DFT results

With r2SCAN+rVV10, we obtain for Sr4SbAsI2 (space group P2/m, #10) a Sr–As nearest-neighbor distance of 3.09 angstrom, a Sr–Sb nearest-neighbor distance of 3.20 angstrom and a Sr–I nearest-neighbor distance of 3.51 angstrom. Calculations on Zr5Bi3S (space group P63/mcm, #193) with r2SCAN meta-GGA yield a Zr–S nearest-neighbor distance of 2.62 angstrom and a Zr–Bi nearest-neighbor distance of 3.00 angstrom. Calculations on Ba8AsN2 (space group C2/m) with r2SCAN+rVV10 yield a Ba–N nearest-neighbor distance of 2.44 angstrom and a Ba–As nearest-neighbor distance of 3.20 angstrom. With r2SCAN meta-GGA, we obtain for KSbBrF3 (space group P-1, #2) a Sb–F nearest-neighbor distance of 1.97 angstrom, a K–F nearest-neighbor distance of 2.68 angstrom and a Sb–Br nearest-neighbor distance of 3.06 angstrom. With r2SCAN+U, we obtain for Na2Mn(AsO4)(CO3) (space group P21/m) a C–O nearest-neighbor distance of 1.25 angstrom, an As–O nearest-neighbor distance of 1.67 angstrom, a Mn–O nearest-neighbor distance of 1.93 angstrom and a Na–O nearest-neighbor distance of 2.23 angstrom. With r2SCAN meta-GGA, we obtain for ZrMn6Ge6 (space group Immm, #71) a Mn–Ge nearest-neighbor distance of 2.49 angstrom, a NN Ge–Ge separation of 2.60 angstrom and a Zr–Ge nearest-neighbor distance of 2.76 angstrom. Calculations on La3Zn3Ga8 (space group C2/m, #12) with r2SCAN meta-GGA yield a Zn–Ga nearest-neighbor distance of 2.54 angstrom, a NN Ga–Ga separation of 2.62 angstrom and a La–Ga nearest-neighbor distance of 3.16 angstrom. With r2SCAN meta-GGA, we obtain for Zr3SnN (space group Cmcm, #63) a Zr–N nearest-neighbor distance of 2.28 angstrom and a Zr–Sn nearest-neighbor distance of 2.97 angstrom. Calculations on C19H12BrN3O2 (space group P-1, #2) with r2SCAN+rVV10 yield a C–H nearest-neighbor distance of 1.08 angstrom, an O–N nearest-neighbor distance of 1.23 angstrom, a C–N nearest-neighbor distance of 1.32 angstrom, a NN C–C separation of 1.38 angstrom and a C–Br nearest-neighbor distance of 1.90 angstrom. Calculations on ZnC4N4H2S6 (space group Pbcn, #60) with r2SCAN+rVV10 yield a N–H nearest-neighbor distance of 1.02 angstrom, a C–N nearest-neighbor distance of 1.31 angstrom, a C–S nearest-neighbor distance of 1.70 angstrom and a Zn–S nearest-neighbor distance of 2.32 angstrom. Calculations on SrIn6Sn5 (space group Immm) with r2SCAN meta-GGA yield a NN Sn–Sn separation of 3.13 angstrom, a NN In–In separation of 3.24 angstrom, an In–Sn nearest-neighbor distance of 3.24 angstrom and a Sr–In nearest-neighbor distance of 3.52 angstrom. Calculations on Sr2LaIn (space group P4mm) with r2SCAN meta-GGA yield a La–In nearest-neighbor distance of 3.40 angstrom, a Sr–In nearest-neighbor distance of 3.53 angstrom and a Sr–La nearest-neighbor distance of 3.86 angstrom. With r2SCAN+rVV10, we obtain for Cs3CdI5 (space group Pnma, #62) a Cd–I nearest-neighbor distance of 2.77 angstrom and a Cs–I nearest-neighbor distance of 3.70 angstrom. Calculations on Ti3Rh4Zn (space group R-3m) with r2SCAN meta-GGA yield a Ti–Rh nearest-neighbor distance of 2.59 angstrom and a Rh–Zn nearest-neighbor distance of 2.68 angstrom. Calculations on Li5SbSe4 (space group Immm) with r2SCAN meta-GGA yield a Li–Se nearest-neighbor distance of 2.53 angstrom and a Sb–Se nearest-neighbor distance of 2.87 angstrom. With r2SCAN meta-GGA, we obtain for La2Rh5C3 (space group P4/mbm) a NN C–C separation of 1.34 angstrom, a Rh–C nearest-neighbor distance of 2.02 angstrom and a La–C nearest-neighbor distance of 2.95 angstrom. Calculations on TiMnGaC (space group P-3m1, #164) with r2SCAN meta-GGA yield a Mn–C nearest-neighbor distance of 2.01 angstrom, a Ti–C nearest-neighbor distance of 2.09 angstrom and a Mn–Ga nearest-neighbor distance of 2.69 angstrom. With r2SCAN meta-GGA, we obtain for Ni9InSi2 (space group P4/mmm, #123) a Ni–Si nearest-neighbor distance of 2.40 angstrom, a NN Ni–Ni separation of 2.43 angstrom and a Ni–In nearest-neighbor distance of 2.51 angstrom. With r2SCAN meta-GGA, we obtain for LaNi2Ga2 (space group Fddd, #70) a Ni–Ga nearest-neighbor distance of 2.39 angstrom and a La–Ni nearest-neighbor distance of 2.93 angstrom. With r2SCAN+rVV10, we obtain for FeSc7Br12 (space group R-3) a Fe–Sc nearest-neighbor distance of 2.40 angstrom and a Sc–Br nearest-neighbor distance of 2.66 angstrom. With r2SCAN meta-GGA, we obtain for NbAu2Zn3 (space group P4/mmm) an Au–Zn nearest-neighbor distance of 2.75 angstrom and a Nb–Zn nearest-neighbor distance of 2.83 angstrom. Calculations on Li12Mg3Si4 (space group I-43d, #220) with r2SCAN meta-GGA yield a NN Li–Li separation of 2.63 angstrom, a Li–Si nearest-neighbor distance of 2.65 angstrom and a Li–Mg nearest-neighbor distance of 2.78 angstrom. With r2SCAN meta-GGA, we obtain for LiNiZnGa (space group F-43m, #216) a Li–Ga nearest-neighbor distance of 2.52 angstrom, a Li–Zn nearest-neighbor distance of 2.52 angstrom and a Ni–Zn nearest-neighbor distance of 2.52 angstrom. Calculations on CuFeF5 (space group P-1, #2) with r2SCAN+U yield a Cu–F nearest-neighbor distance of 1.86 angstrom and a Fe–F nearest-neighbor distance of 1.92 angstrom. Calculations on AlCmO3 (space group R-3c, #167) with r2SCAN meta-GGA yield an Al–O nearest-neighbor distance of 1.90 angstrom and a shortest Cm–O bond length of 2.37 angstrom. With r2SCAN meta-GGA, we obtain for Ti5In6 (space group Immm) a Ti–In nearest-neighbor distance of 2.80 angstrom and a NN In–In separation of 2.94 angstrom. With r2SCAN meta-GGA, we obtain for CdMnPoO6 (space group P-31c, #163) a Mn–O nearest-neighbor distance of 1.89 angstrom, a Po–O nearest-neighbor distance of 2.05 angstrom and a Cd–O nearest-neighbor distance of 2.32 angstrom. Calculations on Ca2Au4Zn5 (space group Fmmm, #69) with r2SCAN meta-GGA yield an Au–Zn nearest-neighbor distance of 2.60 angstrom, a NN Zn–Zn separation of 2.68 angstrom and a Ca–Au nearest-neighbor distance of 3.09 angstrom. With r2SCAN+rVV10, we obtain for Ca3LaSe4 (space group Cmmm, #65) a Ca–Se nearest-neighbor distance of 2.93 angstrom and a La–Se nearest-neighbor distance of 3.01 angstrom. With r2SCAN meta-GGA, we obtain for MgPdAgGa (space group F-43m) a Mg–Ag nearest-neighbor distance of 2.74 angstrom, a Mg–Pd nearest-neighbor distance of 2.74 angstrom and a Pd–Ga nearest-neighbor distance of 2.74 angstrom. Calculations on Hf2Co5AlB2 (space group P4/mbm, #127) with r2SCAN meta-GGA yield a Co–B nearest-neighbor distance of 2.08 angstrom, a Hf–B nearest-neighbor distance of 2.51 angstrom and a Co–Al nearest-neighbor distance of 2.52 angstrom. With r2SCAN meta-GGA, we obtain for BiBS3O12 (space group C2/c, #15) a S–O nearest-neighbor distance of 1.43 angstrom, a B–O nearest-neighbor distance of 1.45 angstrom and a Bi–O nearest-neighbor distance of 2.35 angstrom.